First-principles data

compound; space group; case; method; remark; result
CaY3Zr2N6; C2/m; -; HSE12s; -; D(E) averaged from about 0.4 eV below to about 0.4 eV above EF 0.129 states/eV per atom
InSnSb; P3m1; (11-20) surface, 4.3 Å film; HSE; doubtful; computed energy gap 0.27 eV
FeNi3Pd4; C2/m; neutral Fe_{Pd} defect (next to 3 Fe, 5 Ni and 4 Pd), calculated in a cell of 32 atoms; GGA-PBEsol; -; "D(E) averaged from about 0.4 eV below to about 0.4 eV above EF 1.198 states/eV per atom; electron spin polarization in an energy window around EF -48.42 %; net μ_spin per cell 27.46 Bohr magnetons; largest on-site spin moment 3.126 Bohr magnetons"
PdSc; Pm-3m; Ag_{Pd} defect, x_Ag = 12.5%; r²SCAN; doubtful; D(E) averaged from about 0.4 eV below to about 0.4 eV above EF 0.643 states/eV per atom
OPYZn; C2/m; -; GGA-PBEsol; -; atomic volume 16.0 Å3/atom
CsAlH2; Cmcm; (100) surface, 11.9 Å film; GGA-PBEsol; -; ionization potential (IP) 2.27 eV
Hg4MgSeTe4; Imm2; (100)-oriented surface, 9.1 Å thick layer; AM05; -; electron affinity (EA) 4.07 eV
Ba2Au4AgSi3; C222; Zn substituting for Si (5-fold site), 1 in 9; GGA-PBEsol; -; D(E) averaged from about 0.4 eV below to about 0.4 eV above EF 0.387 states/eV per atom
ordered Ba0.75Ca0.25Te; P2/c; -; r²SCAN; -; E_f -2.04 eV atom⁻¹
Ga2AsSb; P1; Ge substituting for Ga (site 8 of 8), 1 in 16; SevenNet-l3i5 (machine-learned potential); -; substitution energy E_sub 0.80 eV
Ag4Pt3; R3; -; WC; -; D(E) averaged from about 0.4 eV below to about 0.4 eV above EF 0.673 states/eV per atom
MoS8SnW2; P-6m2; Cl_{S} defect (site 2 of 4), 1/24 substitution; rVV10; -; D(E) averaged from about 0.4 eV below to about 0.4 eV above EF 0.282 states/eV per atom
Ga2AlN2P; P63mc; C substituting for P, 1 in 6; r²SCAN+SOC; -; D(E) averaged from about 0.4 eV below to about 0.4 eV above EF 0.056 states/eV per atom
CuH3NCl; I213; neutral N-on-Cl antisite, 48-atom cell; GGA-PBEsol; -; "net μ_spin per cell 2 Bohr magnetons; largest on-site spin moment 1.026 Bohr magnetons"
As3BrCa2O12Pb3; P6_3/m; -; HSE; -; computed energy gap 4.58 eV
Mg2PbMnO6; R3; In substituting for Mg (site 1 of 2), 1 in 8; r²SCAN; -; "lattice constant a 5.227 Å; length of lattice vector c 13.99 Å; mean dopant–neighbour distance over the 6 closest atoms 2.151 Å; ΔV_atom/V_atom 2.678 %"